First-principles data

At the r2SCAN level, the (10-10) surface of hexagonal MnNb4S8 (P63/mmc) (half a plane of Nb termination above 2 S) shows an electron work function of 4.16 eV. At the r2SCAN+rVV10 with HSE06 band edges level, a Cs-on-K antisite in cubic CsK2Sb (Fm-3m) (defect formation energy minimized over growth conditions) shows an energy of defect formation with the Fermi level at the gap centre of 0.09 eV. At the r2SCAN with HSE06 band edges level, N on O's site in La2O2(SO4) (C2/c) (site 8f at 0.09 0.37 0.79, in the growth that favours it most) shows a formation energy at the VBM for charge state +3 of -0.18 eV, a formation energy at the VBM for charge state +2 of 0.93 eV, a formation energy at the VBM for charge state 0 of 3.45 eV and a formation energy at the VBM for charge state -1 of 5.33 eV. According to r2SCAN with HSE06 band edges, an O self-interstitial in monoclinic La3SbO3 (C2/m) (remark: further charges may be stable) has an acceptor ionization energy (0/−) of 0.01 eV, a (0/−) CTL below the CBM of 1.29 eV, a (−/2−) CTL above the VBM of 0.03 eV and a (−/2−) CTL below the CBM of 1.27 eV. According to r2SCAN, the (101) surface of Hf2Al (I4/mcm) (ending in Hf over Al) has an outward relaxation of surface Hf atoms relative to the slab center of -0.22 Å. According to r2SCAN with HSE06 band edges, a Se-on-Zn antisite in sphalerite ZnSe has a (−/2−) CTL above the VBM of 1.91 eV and a (−/2−) CTL below the CBM of 0.51 eV. According to r2SCAN+rVV10 with HSE06 band edges, Cr on Mg's site in BaMg2P2 (P-3m1) (in the growth that favours it most) has a formation energy at the VBM for charge state +3 of 0.13 eV, a formation energy at the VBM for charge state +2 of -0.32 eV, a formation energy at the VBM for charge state +1 of 0.15 eV, a formation energy at the VBM for charge state 0 of 0.98 eV and a formation energy at the VBM for charge state -1 of 2.27 eV. At the r2SCAN with HSE06 band edges level, Cd vacancy in MgCdSi2P4 (I-4) shows a (−/2−) CTL above the VBM of 0.96 eV and a (−/2−) CTL below the CBM of 1.15 eV.